Crystal  Space group  Case  Functional  Remark  CBM depth below vacuum [eV]
SrP2 (11-1) surface  P21/c  terminated by P over P and Sr, from the bulk band edges  HSE06  -  2.38
K2PdBr4 (111) surface  P4/mmm  terminated by Br over K2PdBr2, from the bulk band edges  HSE06  -  4.42
Bi2NiTiO6  R3  (11-20) surface, ending in O over O and O, from the bulk band edges  r²SCAN+U  -  2.97
BaSnF6 (14-50) surface  R-3  terminated by F (out of BaSnF2) over half a layer of F, half a layer of F, BaSnF (out of BaSnF2) and 2 F, from the bulk band edges  HSE06  -  3.32
C7H9BrCuN  C2/c  (110) surface, ending in half a plane of H over H (out of CH), CH (out of C2H), H, H, half a plane of C, C, C (out of C2H), C (out of CH), 3 H, C, half a plane of H and C, from the bulk band edges  HSE06  -  1.47
RbMgCl3 (10-10) surface  P63/mmc  terminated by half a layer of Rb2Cl2 over 2 Cl, from the bulk band edges  HSE06  -  0.96
C28H24CoN4O10 (101) surface  P-1  terminated by H over H2O (out of H3O), H2O (out of H2ON), CON (out of C2ON), C, CH (out of CH2O) and C, from the bulk band edges  HSE06  -  3.69
BaZnCl4 (010) surface  Pbcn  terminated by 2 Cl over Zn, from the bulk band edges  r²SCAN+rVV10  -  2.51
ordered Sn0.125Ge0.875Te (11-20) surface  R3m  terminated by SnGe3Te4 over Ge4Te4, from the bulk band edges  HSE06  -  3.96
BaSnS3 (112) surface  Pnma  terminated by half a layer of S over half a layer of S and 2 S, from the bulk band edges  HSE06  -  4.45
double perovskite Ba2NiMoO6 (100) surface  Fm-3m  terminated by NiMoO4 over O, from the bulk band edges  HSE06  -  3.97
Cu4TiS4  I-42m  (001) surface, ending in Cu over 2 S, from the bulk band edges  r²SCAN  -  4.58
ZnWO4  P2/c  (011) surface, ending in O over Zn, from the bulk band edges  HSE06  -  3.38
HoWB4 (100) surface  Pbam  terminated by B (out of HoWB) over B, HoW (out of HoWB) and B, from the bulk band edges  HSE06  4f levels left out  4.18
CuSnIrS4 (100) surface  Imma  terminated by S over CuIrS2, from the bulk band edges  r²SCAN  -  5.15
Rb2MnTe2 (010) surface  Ibam  terminated by Rb over Te, from the bulk band edges  HSE06  -  0.90
Ba2SrSnSe4 (10-1) surface  P2/m  terminated by BaSnSe2 over Se, from the bulk band edges  HSE06  -  2.49
Ba2H3Br (0001) surface  P-3m1  terminated by half a layer of Br over Ba, from the bulk band edges  HSE06  -  2.17
Na2CuCrF7 (110) surface  Pnma  terminated by half a layer of F over F, F, 2 F, 2 F, Na4Cu2Cr2, 2 F, 2 F, F, F, 2 F and F, from the bulk band edges  r²SCAN+U  -  5.47
TmP5 (010) surface  P21/m  terminated by TmP over P, from the bulk band edges  HSE06  4f levels left out  4.08
Ba3Cr2MoO9 (10-12) surface  P63/mmc  terminated by Ba (out of BaO2) over half a layer of Ba, 2 O (out of BaO2) and Cr, from the bulk band edges  r²SCAN+U  -  1.98
Zn2Ni11O13  Immm  (011) surface, ending in half a plane of Ni over O, Ni, O, Zn, O, Ni, O, Ni, O, Ni, O and Ni, from the bulk band edges  r²SCAN+U  -  2.18
Zr2Ru3Sb2 (10-11) surface  R3m  terminated by half a layer of Sb over Zr, from the bulk band edges  HSE06  -  2.50
Zr2Pt2GaBi  I-42d  (101) surface, ending in half a plane of Pt over ZrBi, from the bulk band edges  HSE06  -  3.14
La2NbO5 (211) surface  I4/m  terminated by O (out of 4 O) over 3 O (out of 4 O) and Nb, from the bulk band edges  HSE06  -  4.58
BaAg2Te2 (100) surface  Pnma  terminated by Ba over Te, from the bulk band edges  HSE06  -  2.43
NpCl4 (100) surface  I41/amd  terminated by Cl over NpCl2, from the bulk band edges  r²SCAN+rVV10  -  6.60
SrGa2S4 (010) surface  Fddd  terminated by S over Ga, from the bulk band edges  r²SCAN  -  3.67
CaCd2P2 (10-11) surface  P-3m1  terminated by Cd over P, from the bulk band edges  r²SCAN  -  2.76
TlGaI4 (010) surface  P21/c  terminated by I (out of GaI) over I, I, Ga (out of GaI), I, Tl, Tl, I, GaI, I, I, I, I, GaI and I, from the bulk band edges  HSE06  -  3.45
Sr3Ga4O9  P-1  (010) surface, ending in Sr over O, from the bulk band edges  HSE06  -  1.10
K2SbF5 (130) surface  Cmcm  terminated by 2 F over KSb, from the bulk band edges  HSE06  -  0.82